Calculated properties

1. Mo2VSe6 (C2/m): optB88-vdW mean density of states in a window of roughly ±0.2 eV centred on EF 0.425 states/eV per atom, spin polarisation near the Fermi level 39.24 %, highest spin moment of any atom 0.523 μB
2. CaPt2AlSi (P4/nmm): PET-MAD-S 1.6 (machine-learned potential) second-order elastic constant C44 45.91 GPa, Poisson's ratio (Voigt–Reuss–Hill average) 0.385, speed of sound (longitudinal, polycrystalline) 4.031 km s⁻¹, vt (polycrystal) 1.742 km s⁻¹, Debye characteristic temperature from elastic data 223.5 K
3. Li2SnF6 (P321), (10-10) plane strained biaxially by +1%: DFT-HSE06 electron effective mass m* 0.75 m₀
4. NbSnPtS6 (P3m1): LAK mean density of states in a window of roughly ±0.2 eV centred on EF 0.260 states/eV per atom
5. Y5Mo2O12 (C2/m), +1.5% [100] uniaxial strain: PBEsol+DMFT maximum long-time d-shell magnetic moment in the paramagnetic phase 0.336 μB, max. instantaneous d moment 1.571 μB
6. SnC (Fm-3m): DFT-r2SCAN atomic volume 13.4 Å^3/atom
7. Ti5Se4 (I4/m), P = 5 GPa: DFT-PBEsol atomic volume 16.7 Å^3/atom
8. RhPdNi2Ge2 (P4mm), -0.75% uniaxial strain along [100]: DFT-r2SCAN c-axis lattice parameter 6.250 angstrom, crystal density 9.923 g/cm3, average nearest-neighbour interatomic distance 2.389 angstrom, minimum distance from Ge to its nearest neighbors 2.360 angstrom, d_max from Ge to its first coordination shell 2.604 angstrom, ⟨ε⊥⟩ 0.303 %
9. infinite-layer SrCuO2 (P4/mmm), +1.5% uniaxial strain along [001], other dimensions held: DFT-r2SCAN average nearest-neighbour interatomic distance 2.120 angstrom, minimum distance from O to its nearest neighbors 1.953 angstrom, d_max from O to its first coordination shell 1.953 angstrom
10. TaV2Rh3Ni6 (C2/m), +4.5% biaxial strain in the (100) plane, other dimensions held: DFT-r2SCAN average nearest-neighbour interatomic distance 2.603 angstrom, minimum distance from Ta to its nearest neighbors 2.625 angstrom, d_max from Ta to its first coordination shell 2.720 angstrom
11. YPt3Ge (P4mm): MACE-MPA-0 (machine-learned potential) frequency of the lowest Γ-point optical mode (negative values denote imaginary frequencies) 66.33 cm⁻¹
12. TlPbI3 (Cmcm), +3.6% biaxial strain in the (001) plane, other dimensions held: DFT-PBEsol hole eff. mass (directional harmonic avg.) 0.770 m₀, energy relative to the unstrained structure 12.65 meV atom⁻¹, mean in-plane stress σ∥ (positive = tensile) 1.282 GPa